Formula, Symmetry, Case, Functional, Remark, Result
Nd2SiO4Se, Pbcm, -, r2SCAN meta-GGA, -, "RMS atomic displacement (Nd, a axis, 298 K) 0.072 Å; RMS atomic displacement (Nd, b axis, 298 K) 0.074 Å; root-mean-square displacement of neodymium along the c axis at 298 K 0.085 Å; RMS atomic displacement (Si, a axis, 298 K) 0.059 Å; RMS atomic displacement (Si, b axis, 298 K) 0.065 Å; root-mean-square displacement of silicon along the c axis at 298 K 0.063 Å"
YAlTeO6, P-31c, -, r2SCAN meta-GGA, -, ε_∞ 3.48; lattice contribution to the static dielectric constant 8.17; optical index n 1.87; n_max − n_min 0.053; R (below E_g) 0.091; electronic polarizability 11.5 Å³ per formula unit
Ca5Ir3O12, P-62m, at 300 K, r2SCAN meta-GGA, -, size of cubic forces relative to harmonic forces in per cent for classical thermal motion 16; percent of heat-carrying phonon scattering due to four-phonon processes 8; coherence contribution to lattice thermal conductivity in percent 3
Ca7H12Cl2, P-6, at 600 K, r2SCAN meta-GGA, -, lattice thermal conductivity (κ_l) along [100] 2.8 W/m·K; κ_L along b 2.8 W/m·K; κ_lat (c axis) 4.1 W/m·K
W2Se3S, P-6m2, -, HSE06 hybrid DFT, -, ε_∞ 11.1; optical index n 3.34; n_max − n_min 1.288; R (below E_g) 0.290; electronic polarizability 22.1 Å³ per formula unit
ordered MoTe0.5Se1.5, P-6m2, -, r2SCAN+rVV10 and r2SCAN, -, C11 171 GPa; C12 41.8 GPa; C13 11.4 GPa; C33 47.1 GPa; C44 16.1 GPa
Cu2ZnSiSe3S, Cm, -, r2SCAN meta-GGA, signs depend on the cell's orientation, electro-optical coefficient r53 0.12 pm/V; electro-optical coefficient r31 0.10 pm/V; electro-optical coefficient r62 0.08 pm/V; electro-optical coefficient r21 0.05 pm/V
BaCaZnP2, Cmc21, -, HSE06 + spin-orbit coupling, -, intrinsic carrier concentration at 600 K 4.2e+14 per cm³; intrinsic carrier concentration at 900 K 4e+16 per cm³
ordered Ga0.5Al0.5O, R-3m, -, r2SCAN meta-GGA, -, one-dimensional rms displacement of Ga atoms at 0 K 0.043 Å; one-dimensional rms displacement of Al atoms at 0 K 0.041 Å; one-dimensional rms displacement of O atoms at 0 K 0.048 Å
Ra2MgMoO6, Fm-3m, at 300 K, r2SCAN meta-GGA, -, cutoff frequency for 50% of the phonon heat transport in 100 nm grains 70 cm^-1; cutoff frequency for 90% of the phonon heat transport in 100 nm grains 314 cm^-1
La2HfO5, C2/c, -, r2SCAN meta-GGA, -, one-dimensional rms displacement of La atoms at 0 K 0.033 Å; one-dimensional rms displacement of Hf atoms at 0 K 0.028 Å; one-dimensional rms displacement of O atoms at 0 K 0.059 Å
CaSc2O4, Fd-3m, electrons, HSE06 + spin-orbit coupling, -, Seebeck coefficient α for a doping density of 1e+18/cm³ at 900 K -677 μV/K; Seebeck coefficient α for a doping density of 1e+19/cm³ at 900 K -479 μV/K; Seebeck coefficient α for a doping density of 1e+20/cm³ at 900 K -284 μV/K; Seebeck coefficient α for a doping density of 1e+21/cm³ at 900 K -114 μV/K
La3Ga5O12, Ia-3d, -, r2SCAN meta-GGA, without LO-TO splitting, highest-frequency Γ mode without LO–TO splitting 698 cm^-1
BaSrO2, R-3m, at 300 K, r2SCAN meta-GGA, -, cutoff frequency for 50% of the phonon heat transport in 100 nm grains 84 cm^-1; cutoff frequency for 90% of the phonon heat transport in 100 nm grains 302 cm^-1
InGa2Te3, C2/m, -, HSE06 hybrid DFT, -, ε_∞ 8.46; optical index n 2.91; n_max − n_min 0.311; R (below E_g) 0.238; electronic polarizability 32.9 Å³ per formula unit
proustite Ag3AsS3, -, n-type carriers, HSE06 + spin-orbit coupling, -, Seebeck coefficient α for a doping density of 1e+18/cm³ at room temperature -508 μV/K; Seebeck coefficient α for a doping density of 1e+19/cm³ at room temperature -313 μV/K; Seebeck coefficient α for a doping density of 1e+20/cm³ at room temperature -148 μV/K; Seebeck coefficient α for a doping density of 1e+21/cm³ at room temperature -48 μV/K
Ba3WO6, R-3, -, r2SCAN meta-GGA, -, lattice vibrational free energy at 50 K 51 meV atom⁻¹; lattice vibrational free energy at 100 K 48 meV atom⁻¹; lattice vibrational free energy at 200 K 33 meV atom⁻¹; lattice vibrational free energy at 298 K 10 meV atom⁻¹; lattice vibrational free energy at 600 K -101 meV atom⁻¹; lattice vibrational free energy at 1000 K -305 meV atom⁻¹
rock-salt BaSe, Fm-3m, electrons, HSE06 + spin-orbit coupling, -, Seebeck coefficient α for a doping density of 1e+18/cm³ at 900 K -637 μV/K; Seebeck coefficient α for a doping density of 1e+19/cm³ at 900 K -439 μV/K; Seebeck coefficient α for a doping density of 1e+20/cm³ at 900 K -246 μV/K; Seebeck coefficient α for a doping density of 1e+21/cm³ at 900 K -87 μV/K
B2AsP, I-42d, at 300 K, r2SCAN meta-GGA, -, cutoff frequency for 50% of the phonon heat transport in 100 nm grains 172 cm^-1; cutoff frequency for 90% of the phonon heat transport in 100 nm grains 307 cm^-1
ZnCrO4, Cmcm, at 300 K, r2SCAN meta-GGA, -, median mean free path of heat-carrying phonons 18 nm; median velocity of the phonons responsible for heat conduction 2.9 km/s; thermal-conductivity-weighted median phonon lifetime 5.5 ps
CsDyMo2O8, P2/c, at 600 K, r2SCAN meta-GGA, -, "median velocity of phonons carrying heat along the best-conducting direction 1.4 km/s; median τ_ph (heat carriers, highest-κ direction) 0.45 ps"
CoCrSe2, Pmm2, at 300 K, r2SCAN+rVV10, "metallic, and in good metals electrons carry most of the heat; the lattice part leaves out scattering by electrons, so may be too high", lattice thermal conductivity κ_L 9.2 W/m·K; lattice thermal conductivity κ_l in the absence of isotopic disorder 9.3 W/m·K; polycrystalline lattice thermal conductivity (100 nm grain size) 5.1 W/m·K; thermal diffusivity α (lattice only) 4.9 mm²/s; ρc_v 1.87 MJ/(m³ K); heat-capacity-weighted anharmonic phonon linewidth as a percentage of frequency 1.1
TaCoGe, F-43m, -, r2SCAN meta-GGA, -, ε_∞ 18.2; lattice contribution to the static dielectric constant 9.23; optical index n 4.27; n_max − n_min 0.000; R (below E_g) 0.385; electronic polarizability 9.23 Å³ per formula unit
LaAlSi2, P-3m1, -, r2SCAN meta-GGA, without LO-TO splitting, highest-frequency Γ mode without LO–TO splitting 378 cm^-1